Simulation summary

clean β-Ga2O3(010) slab, surface Ga atom (bonded to 4 O, and to N of the adsorbate; 0.2 Å below the adsorbate-free surface's top heavy atom) beside reacted SiMe2(NMe2)2 (split into C4H12NSi (on Ga and O) and C2H6N (on Ga)), coverage 0.73 per nm² | HSE06 ΔSCF on r2SCAN+rVV10 geometries (remark: its lab check passed, but had no case like this; the surface is metastable, as it has a lower form; its calibration, in a metal, may not carry over; other products may be lower) | E_B(Ga 2p3/2) (adsorbate-free surface E_vac = 0, calibrated to one experimental line) 1123.28 eV
clean GaN(10-10), surface Ga atom (bonded to 3 N, and to Cl of the adsorbate; 0.1 Å below the adsorbate-free surface's top heavy atom; one of 2 alike) beside intact adsorbed TiCl4, coverage 1.01 per nm² | PBEsol ΔSCF on r2SCAN+rVV10 geometries (remark: its lab check passed, but had no case like this; partly dissociated, with a bond stretched by over 18%; its calibration, in a metal, may not carry over) | E_B(Ga 2p3/2) (adsorbate-free surface E_vac = 0, calibrated to one experimental line) 1122.39 eV